Computed values

According to PBEsol+U+V (each end's U and V by linear response), triclinic LiFe(SO₄)F in P1̄, no. 2 (element: Li) has an average voltage for full Li extraction (PBEsol+U+V) of 4.18 V.